DFT results

## gas-phase reaction Hf(NEt2)(OMe)3 → HfH(OMe)3 + EtN=CHMe
ωB97M(2)//PBE0-D3(BJ) results
remark: not checked against measurements
ΔrH(298 K): 167.1 kJ mol⁻¹